[r²SCAN+rVV10] HfIn in P4/mmm: compression modulus = 111 GPa
[r2SCAN] Sr4Hg3Sb in I4/mmm: compression modulus = 34 GPa
[r2SCAN] SrZr3N4 in I4/mmm: compression modulus = 210 GPa
[r2SCAN] Zr3PtC in Cmcm: compression modulus = 164 GPa
[r2SCAN] SrCu2O2 in I41/amd: compression modulus = 89 GPa
[r2SCAN] RbLiTe in P4/nmm: compression modulus = 19 GPa
[r²SCAN+rVV10] TlSeS2 in P1: compression modulus = 16 GPa
[r2SCAN] LiAg3O2 in Ibam: compression modulus = 80 GPa